Calculated properties

Task: estimate the BEEF-vdW, on RPBE's structures result for a (0001) slab of trigonal Ir<sub>2</sub>Pt (space group P-3m1).
Answer: energy of adsorption E<sub>ad</sub> of oxygen at the BEEF-vdW level 0.62 eV, CO adsorption energy (BEEF-vdW) -1.90 eV and ΔΔE_ads(O − CO) from DFT with BEEF-vdW 2.53 eV

Task: estimate the r2SCAN+U result for Sr16MnCr7Sb8O48 (space group I4/m) (remark: the magnetic order is undecided).
Answer: largest local moment 3.37 μ_B, saturation magnetisation μ_0M_s 0.01 T and E(lowest non-FM order) − E(FM) -1 meV per magnetic atom

Task: estimate the the study of a defect (r2SCAN, against HSE06's band edges) result for P<sub>i</sub> in orthorhombic PbZrO<sub>3</sub> (space group Pbam).
Answer: defect formation enthalpy at mid-gap E<sub>F</sub> under the growth conditions most favourable to the defect 4.84 eV and interstitial E<sub>f</sub> at E<sub>F</sub> = E<sub>g</sub>/2 (elemental chemical potential) 1.30 eV

Task: estimate the r2SCAN+U+rVV10 result for a (11-1) slab of monoclinic Na<sub>2</sub>CuF<sub>4</sub> (space group P2<sub>1</sub>/c).
Answer: surface energy 0.51 J/m^2